First-principles data

[HSE] La2Rh2Ga (space group Cmce), (110) surface, 5.1 Å film (remark: doubtful: it includes the strain energy of another functional's geometry): surface energy = 1.1 J/m²
[r²SCAN] AgInTe2 (space group P3m1), (11-20) surface plane, 9.1 Å thick film (remark: doubtful: it includes the strain energy of another functional's geometry): surface energy = 0.2 J/m²
[r²SCAN] Cs2TeCl4Br2 (space group I4/mmm), (101) surface, 12.2 Å film: surface energy = 0.1 J/m²
[r²SCAN] VMo4Si3 (space group I4/mcm), (101) surface plane, 8.6 Å thick film: surface energy = 2.5 J/m²
[TM] CrN2 (space group P-6m2), (11-20) surface plane, 9.4 Å thick film (remark: doubtful: it includes the strain energy of another functional's geometry): surface energy = 3.0 J/m²
[HSE] BaMgBiH (space group P4/nmm), (101) surface plane, 8.4 Å thick film: surface energy = 0.5 J/m²
[r²SCAN] Zr2Ti2BiSb (space group I4mm), (100) surface, 4.0 Å film: surface energy = 1.6 J/m²
[DFT-LDA] U2N2Te (space group I4/mmm), (101) surface plane, 11.0 Å thick film: surface energy = 1.5 J/m²